Computed values

We ran r2SCAN+SOC on the (110) surface of Y4Au3Zn (P4/mmm) (7.5 Å film) (remark: doubtful: it includes the strain energy of another functional's geometry) and found that its surface energy is 1.13 J/m².

We ran HSE06 hybrid DFT on a LaSr$_{2}$F$_{8}$(0 0 1) slab (Immm, orthorhombic) (d$_{slab}$ = 12.1 Å) (remark: doubtful: it includes the strain energy of another functional's geometry) and found that its surface energy is 0.62 J/m².

When an InCuAgMg(1 1 0) slab (F$\bar{4}$3m, cubic) (d$_{slab}$ = 9.2 Å) is calculated with DFT-LDA (remark: doubtful: it includes the strain energy of another functional's geometry), the surface energy is 0.97 J/m².

We ran DFT (PBEsol) on a CuUSb$_{2}$(1 0 1) slab (P4/nmm, tetragonal) (d$_{slab}$ = 11.7 Å) and found that its surface energy is 1.06 J/m².

We ran r2SCAN+SOC on an AgPtRu$_{2}$(11$\bar{2}$0) slab (R3m, rhombohedral) (d$_{slab}$ = 6.8 Å) (remark: doubtful: it includes the strain energy of another functional's geometry) and found that its surface energy is 2.24 J/m².

When an AlAu$_{2}$Hf(10$\bar{1}$0) slab (P6$_{3}$/mmc, hexagonal) (d$_{slab}$ = 3.8 Å) is calculated with HISS (remark: doubtful: it includes the strain energy of another functional's geometry), the surface energy is 1.93 J/m².

When a CoAs$_{2}$O$_{6}$(10$\bar{1}$1) slab (P$\bar{3}$1m, trigonal) (d$_{slab}$ = 9.1 Å) is calculated with r2SCAN+rVV10 (remark: not the ground state; doubtful: it includes the strain energy of another functional's geometry), the surface energy is 1.25 J/m².

We ran PET-OMat-S (machine-learned potential) on the (0001) surface of Cu3In (P63/mmc) (6.4 Å film) and found that its surface energy is 1.02 J/m².

We ran DFT-LDA on the (10-10) surface of Zr3CoNi2Al3 (P-62m) (11.7 Å film) (remark: doubtful: it includes the strain energy of another functional's geometry) and found that its surface energy is 2.32 J/m².

We ran DFT-LDA on a SnAu$_{2}$SrSe$_{4}$(0 1 0) slab (I222, orthorhombic) (d$_{slab}$ = 11.8 Å) (remark: doubtful: it includes the strain energy of another functional's geometry) and found that its surface energy is 0.42 J/m².

We ran HSEsol on the (010) surface of Ga2S3 (Cm) (5.5 Å film) (remark: doubtful: it includes the strain energy of another functional's geometry) and found that its surface energy is 0.51 J/m².

We ran r2SCAN meta-GGA on a Mn$_{2}$LaSiN(1 0 0) slab (Cmcm, orthorhombic) (d$_{slab}$ = 5.7 Å) (remark: not the ground state; doubtful: it includes the strain energy of another functional's geometry) and found that its surface energy is 1.64 J/m².

We ran DFT (PBEsol) on an InCuSrS$_{3}$(0 1 0) slab (P2$_{1}$/m, monoclinic) (d$_{slab}$ = 7.8 Å) and found that its surface energy is 0.55 J/m².

We ran PET-OMat-S (machine-learned potential) on a SnY$_{2}$C(11$\bar{2}$0) slab (P6$_{3}$/mmc, hexagonal) (d$_{slab}$ = 3.6 Å) (remark: doubtful) and found that its surface energy is 0.84 J/m².

We ran r2SCAN+SOC on a LaCaSe$_{2}$(0 0 1) slab (I4$_{1}$/amd, tetragonal) (d$_{slab}$ = 14.8 Å) (remark: doubtful: it includes the strain energy of another functional's geometry) and found that its surface energy is 0.51 J/m².

When the (11-20) surface of YAgOSe (R-3m) (9.9 Å film) is calculated with DFT (PBEsol), the surface energy is 0.58 J/m².